DFT results

When a platinum interstitial defect in α-beryllium oxide is calculated with DFT (r2SCAN) (remark: the spin is unsure; a lower state may be missing), the unpaired electrons (charge -4) is 0.0, the local moment on the Pt atom (charge +3, in its PAW sphere) is 0.56 μB and the local moment on the Pt atom (charge +1, in its PAW sphere) is 0.62 μB.